Computed values

transition-state theory on HSE06-D3(BJ)//r²SCAN+rVV10 with a CCSD(T) cluster correction run on Cl/α-cristobalite SiO2(101) at a coverage of 4.9 nm⁻², etch step (*O)SiCl3 + HCl(g) → *OH + SiCl4(g) (HCl breaking the last Si-O back bond; once the site has reacted with 2 HCl), 1.63 nm² surface cell (remark: r2SCAN+rVV10 missed its lab check on barriers) finished: log10 of the forward rate per vacant site (s⁻¹) from the gas at a reactant partial pressure of 1 Torr and 25 °C = -23.3, log10 of the forward rate per vacant site (s⁻¹) from the gas at a reactant partial pressure of 1 Torr and 250 °C = -12.4, log10 of the forward rate per vacant site (s⁻¹) from the gas at a reactant partial pressure of 1 Torr and 600 °C = -6.6, log10 of the forward rate constant (s⁻¹) at 25 °C, starting from the adsorbed reactant = -17.7, log10 of the forward rate constant (s⁻¹) at 250 °C, starting from the adsorbed reactant = -5.7